Calculated properties

At the r2SCAN+rVV10 level, polar orthorhombic (Pca21) Hf0.5Zr0.5O2 with Ca on 3.12% of the cation sites and compensating vacancies on 1.56% of the O sites (ε = +2% (biaxial), (001) film, Zr16Hf15CaO63 SQS supercell, uniform P reversal, spacer and polar layers trading places) (remark: not checked against measurements; the path passes a structure below both polar states) shows an energy barrier to polarisation reversal, ΔEb of 16.7 meV per formula unit.
At the DFT (r2SCAN) level, wurtzite AlN with B on 8.33% of the cation sites, with the dopants filling adjacent basal planes in turn (stress-free, Al44B4N48 cell, uniform polarization reversal through the layered hexagonal structure) (remark: not checked against measurements) shows an energy barrier to polarisation reversal, ΔEb of 296.5 meV per formula unit and an energy of the switched state referenced to the as-built state, dopants staying on the same sites of -0.1 meV per formula unit.